[DD-PBE0] diffusion of the pair of substitutional As and a vacancy on Si sites along the Σ5 (210)[001] symmetric tilt grain boundary in diamond-cubic Si, net charge 0 e (remark: not checked against measurements): E_seg vs. the same defect in bulk Si (negative = bound) = -1.16 eV